rev-vdW-DF2 predicts that the transition state for diffusion of B into the W(100) surface (1.2 B atoms/nm², between its most stable site up to 2.15 Å deep and that 2.15 to 4.3 Å deep) has a height of B above the clean surface's top atoms of -3.84 Å, a distance from B to the nearest W of 2.04 Å and a Bader charge of B of -0.80 e.